DFT results

Formula & Space group & Functional & Drude plasma energy ħΩ_p [eV] & r.m.s. Fermi speed [×10⁵ m/s] & ρ·λ [×10⁻¹⁶ Ω m²] & Minimum unscreened plasma frequency [eV] & Highest plasma frequency ω$_p$ in any direction [eV] & Product of resistivity and electron mean free path along the most favourable axis [×10⁻¹⁶ Ω m²] \\
\hline
LaPt$_2$Al$_3$ & P6/mmm & DFT (r2SCAN) & 5.58 & 6.76 & 12.0 & 5.49 & 5.75 & 11.5 \\